Crystal  Space group  System  expt.  Method  Remark  γ_surf [J m⁻²]
MoRu2Al  Fm-3m  (110) surface, 8.6 Å film  -  PET-OMat-S (machine-learned potential)  -  2.2
ZrTiO4  #51  (100) slab, film 5.8 angstroms in thickness  -  GGA-PBEsol  -  0.8
GaAl4AsSb4  P1  (010) surface, 8.7 Å film  -  r²SCAN  -  0.6
NbWGe2Si2  #8  (010) slab, film 6.6 angstroms in thickness  -  rev-vdW-DF2  doubtful: it includes the strain energy of another functional's geometry  2.4
FePd  #166  (11-20) slab, film 9.5 angstroms in thickness  -  MEAM (force field)  -  2.0
VMoNi4  #12  (100) slab, film 6.3 angstroms in thickness  -  GGA-PBEsol  doubtful: it includes the strain energy of another functional's geometry  2.6
MnAu4  #87  (110) slab, film 13.7 angstroms in thickness  -  SevenNet-0 (machine-learned potential)  -  0.8
phi-AgIn2  I4/mcm  (101) surface, 4.4 Å film  -  PW91  doubtful: it includes the strain energy of another functional's geometry  0.6
Hf3Sb  P63/mmc  (0001) surface, 5.1 Å film  -  PBE+rVV10L  doubtful: it includes the strain energy of another functional's geometry  1.4
L12 TiZn3  -  (111) slab, film 8.9 angstroms in thickness  -  LDA  doubtful: it includes the strain energy of another functional's geometry  1.7
β-Si3N4  P63/m  (0001) surface, 5.9 Å film  Si3N4 (phase not stated): mean surface energy = 1.8 J/m² (powder, clean, not oxidised)  LDA  doubtful: it includes the strain energy of another functional's geometry  3.1
W3Mo2  #12  (100) slab, film 13.0 angstroms in thickness  -  GGA-PBE  -  3.4
Tl2SnCl6  #225  (111) slab, film 11.9 angstroms in thickness  -  RPBE  doubtful: it includes the strain energy of another functional's geometry  0.0
CoNiB2  #38  (010) slab, film 7.3 angstroms in thickness  -  PET-OMat-S (machine-learned potential)  -  2.7
TiSnS4  #74  (110) slab, film 5.1 angstroms in thickness  -  SevenNet-0 (machine-learned potential)  -  0.2
ScVSi4  #22  (110) slab, film 6.3 angstroms in thickness  -  vdW-DF-C09  doubtful: it includes the strain energy of another functional's geometry  2.1
TiVO4  #65  (010) slab, film 13.0 angstroms in thickness  -  GGA-PBEsol  -  0.4
CoAl6  #71  (001) slab, film 9.8 angstroms in thickness  -  LDA  doubtful: it includes the strain energy of another functional's geometry  1.1
InGaNAs  #156  (11-20) slab, film 5.7 angstroms in thickness  -  PBE+D3(BJ)  doubtful: it includes the strain energy of another functional's geometry  0.8
antifluorite Li2S  #225  (111) slab, film 16.5 angstroms in thickness  -  GGA-PBEsol  doubtful: it includes the strain energy of another functional's geometry  0.4
rock-salt ScBi  Fm-3m  (001) surface, 11.9 Å film  -  GGA-PBEsol  -  0.6
Ru2CoAl3  #65  (100) slab, film 4.1 angstroms in thickness  -  GGA-PBEsol  -  2.6
TiTaGe2Si2  #22  (110) slab, film 6.3 angstroms in thickness  -  GGA-PBEsol  -  1.9
LaB5P  #99  (110) slab, film 5.9 angstroms in thickness  -  revPBE  doubtful: it includes the strain energy of another functional's geometry  2.0